DFT results

1. Ga1 O3 Sc1 in P6₃/mmc, #194, +2.4% equibiaxial strain in (112̄0), other strain components zero: DFT (r2SCAN) strain energy 16.98 meV atom⁻¹, mean in-plane stress σ∥ (positive = tensile) 9.796 GPa
2. C5 Si4 Ta1 in P3m1, #156, (0001) in-plane biaxial strain of +0.75%: r²SCAN+rVV10 electronic density of states near the Fermi level (within about 0.2 eV) 0.245 states/eV per atom